Simulation summary

crystal  symmetry  system  functional  result
trigonal TiSn3NbS10  P3m1  neutral S vacancy (site 1 of 10), 45-atom host supercell, chemical potentials taken from the elemental phases  rVV10  formation energy 1.40 eV
tetragonal Pb3Sn2SSe4(100) slab  I4/mmm  8.5-Å-thick slab  DFT (PBEsol)  calculated energy gap 0.78 eV
rhombohedral Zr2Ir3In2  R-3m  -  MVS  density of states N(E) averaged over approximately E_F ± 0.4 eV 0.278 states/eV per atom
orthorhombic Pd4Cu5(010) slab  Immm  8.0-Å-thick slab  r2SCAN meta-GGA  density of states N(E) averaged over approximately E_F ± 0.2 eV 0.563 states/eV per atom